Within PET-OMat-S (machine-learned potential), Ba2Pd4PSb3 [P4mm] is found to have a formation enthalpy of -0.7 eV/atom.

VLa2KO6 [C2/m] was studied in PBE+U, where its formation enthalpy equals -3.2 eV/atom.

Within rev-vdW-DF2, Pt4SSe7 [P3m1] is found to have a formation enthalpy of -0.4 eV/atom.

WTaS4 [P-6m2] was studied in LDA (remark: doubtful: it includes the strain energy of another functional's geometry), where its formation enthalpy equals -1.1 eV/atom.

Ga6SbAs5 [P3m1] was studied in PBEsol+D3(BJ) (remark: doubtful: it includes the strain energy of another functional's geometry), where its formation enthalpy equals -0.2 eV/atom.

Within PBE, Ta5C6 [P63/mcm] is found to have a formation enthalpy of -0.2 eV/atom.

Nb4W3 [R3m] was studied in PET-OMat-S (machine-learned potential), where its formation enthalpy equals 0.3 eV/atom.

Within LDA, Ga3In2BSb6 [P3m1] is found to have a formation enthalpy of 0.1 eV/atom.

Within PET-OMat-S (machine-learned potential), TiZr2N3 [P2/m] is found to have a formation enthalpy of -1.8 eV/atom.

Within MS2, PbCdTe2 [Imma] (remark: doubtful: it includes the strain energy of another functional's geometry) is found to have a formation enthalpy of -0.3 eV/atom.

Sn5Ge3 [P-43m] was studied in PBE, where its formation enthalpy equals 0.0 eV/atom.

HfNb2Si6 [C222] was studied in revPBE, where its formation enthalpy equals -0.5 eV/atom.

Within PET-OMat-S (machine-learned potential), PdCoSi2 [P4mm] is found to have a formation enthalpy of -0.4 eV/atom.

Within MACE-MPA-0 (machine-learned potential), Bi3Ag4Sb [P-6m2] is found to have a formation enthalpy of 0.1 eV/atom.

VCrAs2Cl2 [P-6m2] was studied in rev-vdW-DF2, where its formation enthalpy equals -0.4 eV/atom.

Within MACE-MPA-0 (machine-learned potential), Al2NiB6 [C2/m] is found to have a formation enthalpy of 0.0 eV/atom.

Within LAK, ZrHfSi2O8 [Immm] is found to have a formation enthalpy of -3.1 eV/atom.

PdPt3GeSi3 [Pm] was studied in r2SCAN, where its formation enthalpy equals -0.6 eV/atom.

Within PBE, HfY2SiO7 [Cm] is found to have a formation enthalpy of -3.4 eV/atom.

Within r²SCAN+D3(BJ), Al2AsSb [F-43m] (remark: doubtful: it includes the strain energy of another functional's geometry) is found to have a formation enthalpy of -0.4 eV/atom.

antifluorite Ir2P was studied in r2SCAN, where its formation enthalpy equals -0.5 eV/atom.

AlGaAsSb [R3m] was studied in rVV10, where its formation enthalpy equals -0.2 eV/atom.

Co3HfP2 [P6/mmm] was studied in PBE, where its formation enthalpy equals -0.7 eV/atom.

Within PBE, La2Fe9Co3P7 [P-6] is found to have a formation enthalpy of -0.6 eV/atom.

Within PET-OMat-S (machine-learned potential), CuNiSbAs [P3m1] is found to have a formation enthalpy of -0.1 eV/atom.

Within r2SCAN, NbTa2PO10 [Pmm2] is found to have a formation enthalpy of -2.5 eV/atom.

TaNa2AsO6 [R-3] was studied in LDA (remark: doubtful: it includes the strain energy of another functional's geometry), where its formation enthalpy equals -2.4 eV/atom.

Within PBE, SnSi5C4Ge2 [P3m1] is found to have a formation enthalpy of 0.4 eV/atom.

Within SevenNet-0 (machine-learned potential), KSbO2 [R-3m] is found to have a formation enthalpy of -1.3 eV/atom.

Within LDA, Sc2PCl [Fmmm] is found to have a formation enthalpy of -1.4 eV/atom.

YMo2Fe10 [Immm] was studied in PBE, where its formation enthalpy equals 0.0 eV/atom.

MoWS4 [P-6m2] was studied in rVV10, where its formation enthalpy equals -0.9 eV/atom.